| Crystal | Symmetry | Theory | Result |
|---|---|---|---|
| ordered Zr0.25Ti0.75N | Pm-3m | r²SCAN | imaginary dielectric function ε_2 (interband only) at 3 eV 1.7; imaginary dielectric function ε_2 (interband only) at 5 eV 7.1 |
| ordered Ag3In0.2Al0.8 | P4/mmm | r²SCAN | imaginary dielectric function ε_2 (interband only) at 0.5 eV 27; imaginary dielectric function ε_2 (interband only) at 0.75 eV 27; imaginary dielectric function ε_2 (interband only) at 1 eV 7.6; imaginary dielectric function ε_2 (interband only) at 1.25 eV 5.5; imaginary dielectric function ε_2 (interband only) at 1.5 eV 8.0; imaginary dielectric function ε_2 (interband only) at 2 eV 11 |
| VWC | P3m1 | r²SCAN | imaginary dielectric function ε_2 (interband only) at 0.5 eV 29; imaginary dielectric function ε_2 (interband only) at 0.75 eV 24; imaginary dielectric function ε_2 (interband only) at 1 eV 32; imaginary dielectric function ε_2 (interband only) at 1.25 eV 39; imaginary dielectric function ε_2 (interband only) at 1.5 eV 26; imaginary dielectric function ε_2 (interband only) at 2 eV 21 |
| Ir9In5B4 | P-62m | r²SCAN | imaginary dielectric function ε_2 (interband only) at 0.5 eV 62; imaginary dielectric function ε_2 (interband only) at 0.75 eV 34; imaginary dielectric function ε_2 (interband only) at 1 eV 27; imaginary dielectric function ε_2 (interband only) at 1.25 eV 24; imaginary dielectric function ε_2 (interband only) at 1.5 eV 21; imaginary dielectric function ε_2 (interband only) at 2 eV 19 |